Calculated properties

At the hybrid DFT (HSE06) level, the Se_B defect in α-molybdenum diboride [#191] (1 out of 16) shows a density of states within about 0.4 eV of the Fermi level of 0.396 states/eV per atom.

At the SevenNet-l3i5 (machine-learned potential) level, Ir4P3N5 [#1] shows a bulk modulus of 157 GPa.

According to DFT (PBEsol), ordered Sn1.5Si5.5C [#156] has a formation energy of 0.35 eV/atom.

At the DFT (PBEsol) level, a (11-20)-oriented In3Ga2P4Sb surface [#160] (film thickness 6.2 Å) shows a calculated band gap of 0.41 eV.

According to HISS, Be12Mo [#139] has a density of states within about 0.4 eV of the Fermi level of 0.117 states/eV per atom.

At the OFR2 level, rock-salt TmAs [Fm-3m] shows a density of states within about 0.2 eV of the Fermi level of 3.205 states/eV per atom, a mean Fermi velocity of 1.086 10⁵ m/s, a spin polarisation near the Fermi level of -85.86 % and a largest spin moment on one atom of 1.576 μB.

At the PET-OMAD-S (machine-learned potential) level, MoRu6Al5 [#71] shows a lowest optical phonon at the zone centre (negative if imaginary) of 127.2 cm⁻¹.

According to TASK, the V_Ir^{×} defect in Ba2IrCu [#160] (28 atoms per supercell) has a density of states within about 0.4 eV of the Fermi level of 0.531 states/eV per atom.

At the DFT (r2SCAN) level, the Sn_Br^{×} defect in La5Sn3Br [#193] (36 atoms per supercell) shows a density of states within about 0.4 eV of the Fermi level of 0.775 states/eV per atom.

At the r²SCAN-L level, ZrFeNiPd3 [#160] shows a net magnetic moment of 0.57 μB/atom.

According to hybrid DFT (HSE06), Cs2CaCl2IBr [Cmcm] has a mean distance from Br to its nearest neighbour of 2.876 Å.

According to DFT (r2SCAN), a (001)-oriented Fe2Pt2Ni5 surface [#12] (film thickness 12.5 Å) has a net magnetic moment of 1.19 μB/atom.